Simulation summary

| Formula | System | Theory | Remark | Result |
|---|---|---|---|---|
| Al(MeCp)Cl2 adsorbed on Al-terminated D023-ZrAl3(110) | - | r2SCAN+rVV10//rev-vdW-DF2 | the same calculation in rev-vdW-DF2 missed its lab check on binding energies | harmonic Gibbs free energy of adsorption at 10 Pa and 200 °C -0.99 eV; harmonic Gibbs free energy of adsorption at 10 Pa and 300 °C -0.71 eV; harmonic Gibbs free energy of adsorption at 10 Pa and 400 °C -0.44 eV |
| the reaction Al(N(CH3)2)3* + NiCl2* → Al(N(CH3)2)3Cl* + NiCl* on Al-terminated Ni2Al3(10-11) | - | rev-vdW-DF2 | - | length of the breaking Ni-Cl bond in the transition state 4.12 Å; transition-state Al–Cl distance for the bond being formed 2.68 Å; magnitude of the imaginary vibrational wavenumber at the saddle point, slab kept rigid 42 cm^-1; q_Bader(ads) at the TS -3.60 e; E_ZPE(TS) − E_ZPE(IS) 0.04 eV |
| diamond (carbon) | Hg(C), charge -1, spin 1/2, about C3v symmetry, nucleus: C with 4 C at 1.52 to 1.54 Å, 3.67 Å from the atom with the most spin, mean of 3 alike | r2SCAN on HSE06 geometries | in a test radical the isotropic part was over 25% off the all-electron value | A_iso(¹³C) 7.41 MHz; ¹³C anisotropic hyperfine parameter b (A∥ = a + 2b) 1.28 MHz |
| amorphous In-Ga-Zn oxide (In:Ga:Zn = 4:2:3) | O atom (bonded to 1 In and 2 Ga; 3.02 Å from the defect) at an O vacancy (charge +2; the missing O was bonded to 1 In, 1 Ga and 1 Zn; nearest metals In at 2.3 Å, Zn at 2.7 Å, Zn at 2.7 Å, Ga at 3.2 Å and Ga at 3.4 Å) | r2SCAN | not checked against measurements; a learned potential made the glass; includes a lasting rearrangement of the glass; without the cell's charged background, about 0.2 eV higher per unit of positive charge; with the core hole its sign may differ | initial-state ΔBE(O 1s) vs. the O mean in the defect-free film 0.24 eV; defect-induced initial-state shift in the O 1s binding energy of the same atom 0.24 eV |